Computed values

* 3R-Ta₂CS₂, I_S, 1 in 14: PBE+D3(BJ) mean density of states in a window of roughly ±0.4 eV centred on EF 0.265 states/eV per atom